First-principles data

Q: What does r2SCAN give for BaBi₂B₄O₁₀ (102̄) in P2₁/c, #14 (O termination above B)?
A: The γ_surf is 0.66 J m-2.

Task: estimate the r2SCAN result for Ca₂Ir₂Ge (111̄) in C2/c, #15 (Ca termination above Ge).
Answer: γ_surf 1.03 J m-2

Q: What does r2SCAN give for Sc₅Bi₃S (101̄0) in P6₃/mcm, #193 (Bi termination above Sc)?
A: The γ_surf is 0.81 J m-2.

Q: What does r2SCAN give for NaPTeO₅ (101̄) in P1̄, #2 (Na termination above O)?
A: The γ_surf is 0.40 J m-2.

Task: estimate the r2SCAN result for SrIr₂GaSi (112) in P4/nmm, #129 (Si termination above Ir).
Answer: γ_surf 1.30 J m-2

Task: estimate the r2SCAN result for Pt₄B₃ (110) in C2/c, #15 (B termination above Pt and PtB).
Answer: γ_surf 1.57 J m-2

Q: What does r2SCAN give for the (010) surface of LiWSbO6 in Pbcn (ending in 2 O over Li)?
A: The γ_surf is 0.33 J m-2.

Q: What does r2SCAN give for RbV₃O₈ (010) in P2₁/m, #11 (O (out of VO) termination above V (out of VO), O, O, RbVO₂, O, O and VO)?
A: The γ_surf is 0.41 J m-2.

Task: estimate the r²SCAN+rVV10 result for C₄H₈Cl₂NpO₃ (001) in C2/c, #15 (HCl termination above H).
Answer: γ_surf 0.22 J m-2

Q: What does r2SCAN give for BaCa₂Ge₃O₉ (001) in P1̄, #2 (O termination above 2 O)?
A: The γ_surf is 0.42 J m-2.

Task: estimate the r²SCAN+U result for GdMoO₄ (110) in I4₁/amd, #141 (a half layer of O termination above a half layer of GdMo, a half layer of O and 2 O).
Answer: γ_surf 0.74 J m-2

Task: estimate the r2SCAN result for CaCu₄P₂ (100) in P4₂/mnm, #136 (P termination above Cu).
Answer: γ_surf 1.22 J m-2